Computed values

GaF₃ in its bulk form (R-3c), etch reaction GaF3(s) + 2 CH3CN(g) → GaF3(CH3CN)2(g) by ωB97M-V//r2SCAN+rVV10 (remark: only r2SCAN+rVV10 has a lab check's verdict) => overall reaction energy per atom removed 1.14 eV